Simulation summary

Ta4Nb3 (R-3m) | r2SCAN meta-GGA | Ta 5d PDOS at EF (states/eV/Ta atom) 1.08 | Nb 4d PDOS at EF (states/eV/Nb atom) 1.02
Rb2PuI4Br2 (C2/m) | r²SCAN+rVV10 | average volume per atom 41 Å3/atom